First-principles data

DFT-r2SCAN run on Ag16GaAl15Se8S24 (space group P1, triclinic), (112) facet finished: surface energy = 0.5 J/m^2
DFT-r2SCAN run on silver zinc phosphate (AgZnPO4) (space group P6_3, hexagonal), (11-21) facet (remark: perhaps lowered by a distortion) finished: surface energy = 0.8 J/m^2
r²SCAN+rVV10 run on Y2Ni12As7 (space group P-6, hexagonal), (11-20) facet, spin-paired calculation finished: surface energy = 1.6 J/m^2
DFT-r2SCAN run on Li5YS4 (space group Immm, orthorhombic), (001) facet finished: surface energy = 0.4 J/m^2
r²SCAN+rVV10 run on Y5In2O2 (space group Imma, orthorhombic), (001) facet finished: surface energy = 1.1 J/m^2
DFT-r2SCAN run on Hf6Zr3N (space group P6_3/mcm, hexagonal), (11-23) facet finished: surface energy = 2.0 J/m^2
r²SCAN+rVV10 run on Tl2ZnGeTe4 (space group I-42m), (310) surface finished: surface energy = 0.4 J/m^2
r²SCAN+rVV10 run on Hg7PtIn32Se24 (space group P1, triclinic), (010) facet finished: surface energy = 0.4 J/m^2
DFT-r2SCAN run on La4Co3O9 (space group Pnma, orthorhombic), (011) facet finished: surface energy = 1.1 J/m^2
r²SCAN+rVV10 run on potassium tritelluride (K2Te3) (space group Pnma, orthorhombic), (411) facet finished: surface energy = 0.3 J/m^2
DFT-r2SCAN run on Y2Pd5Ga5 (space group Pmmm, orthorhombic), (010) facet finished: surface energy = 1.3 J/m^2
r²SCAN+rVV10 run on TiNb2C (space group Cmmm), (021) surface finished: surface energy = 2.7 J/m^2